{"formula": "V4Pt2CN", "sg": "P-3m1", "xc": "r2SCAN", "hydrostatic bulk modulus [GPa]": 244}
{"formula": "BIr₃Mg₃Ni₂", "sg": "P6̄2m", "xc": "r2SCAN", "states at the Fermi level [per eV per atom]": 0.57}
{"formula": "CaFe2F10", "sg": "Pc", "xc": "r²SCAN+U", "nearest neighbours (Fe–F) [Å]": 1.72, "nearest neighbours (Ca–F) [Å]": 2.25}
{"formula": "BaO₆", "sg": "C2/c", "xc": "r²SCAN shifted to the HSE06 gap", "refractive index at long wavelengths": 2.12, "electronic permittivity": 4.49, "refractive index at 589 nm": 1.17, "birefringence at long wavelengths": 0.381, "birefringence at 589 nm": 0.700, "onset of direct absorption at 1 per μm [eV]": 1.32}
{"formula": "La₃N₅S₂Ta₂", "sg": "I4/mmm", "xc": "r2SCAN", "mean Bader charge (La) [e]": 1.96, "mean Bader charge (Ta) [e]": 2.59, "mean Bader charge (N) [e]": -1.70, "mean Bader charge (S) [e]": -1.30}
{"formula": "Br₁₂Mn₅Pb", "sg": "C2/m", "xc": "r²SCAN+U+rVV10", "formation energy [eV/atom]": -1.21}
{"formula": "Li₆Mn₂O₇", "sg": "P1̄", "xc": "r²SCAN+U", "Neel temperature [K]": 25, "mean field temperature [K]": 84, "Curie Weiss temperature [K]": -34, "magnon bandwidth [meV]": 14, "fastest magnon speed [km/s]": 4.1, "slowest magnon speed [km/s]": 1.1}
{"formula": "Co₂Ga₂Mn₂NiPt", "sg": "P4̄m2", "xc": "r2SCAN", "electrons per atom (filled shells, Mn 3d)": 5.7, "band centre from the Fermi level (filled shells, Mn 3d) [eV]": -2.53, "electrons per atom (filled shells, Co 3d)": 7.9, "band centre from the Fermi level (filled shells, Co 3d) [eV]": -1.93, "electrons per atom (filled shells, Ni 3d)": 8.8, "band centre from the Fermi level (filled shells, Ni 3d) [eV]": -2.31}
{"formula": "Al₂Cu₂NiPdTi₂", "sg": "P4̄m2", "xc": "r2SCAN", "mean Bader charge (Ti) [e]": 1.40, "mean Bader charge (Ni) [e]": -1.62, "mean Bader charge (Pd) [e]": -1.95, "mean Bader charge (Cu) [e]": -1.00, "mean Bader charge (Al) [e]": 1.38}
{"formula": "perovskite-type YRh3B", "sg": "Pm-3m", "xc": "r2SCAN", "plasma frequency [eV]": 3.54, "rms Fermi velocity [×10⁵ m/s]": 3.42, "resistivity times mean free path [×10⁻¹⁶ Ω m²]": 15.3, "spin polarisation of current [%]": -30}
{"formula": "F₆MgZn₂", "sg": "P4₂/mnm", "xc": "HSE06", "calculated band gap [eV]": 6.97}
{"formula": "ZrCo2Ge2", "sg": "I4/mmm", "xc": "r2SCAN", "permittivity at 633 nm (ε1)": 5.0, "permittivity at 633 nm (ε2)": 14}
{"formula": "AuC₂Nb₄Sn", "sg": "P6̄m2", "xc": "r2SCAN", "elastic constant (C11) [GPa]": 300, "elastic constant (C12) [GPa]": 116, "elastic constant (C13) [GPa]": 144, "elastic constant (C33) [GPa]": 299, "elastic constant (C44) [GPa]": 89.4}
{"formula": "L12-ordered CoNi₃", "xc": "r2SCAN", "unscreened plasma energy of free electrons [eV]": 7.08, "lowest plasmon [eV]": 11.59, "plasmonic quality −ε1/ε2 at 633 nm": 0.66, "sunlight absorbed by an opaque piece [%]": 26, "daylight through a 10 nm film [%]": 19, "mean interband ε2 from 800 to 2500 nm": 38}
{"formula": "CoScSn₂", "sg": "Cmcm", "xc": "r2SCAN", "quadrupole coupling size (Co) [MHz]": 40.1, "highest NQR line (Co) [MHz]": 7.71, "field gradient Vzz (Sn) [×10²¹ V/m²]": 14.3, "field gradient's asymmetry (Sn)": 0.41}
{"formula": "NiRu2Pt8", "sg": "C2/m", "xc": "r2SCAN", "net magnetic moment [μB/atom]": 0.34}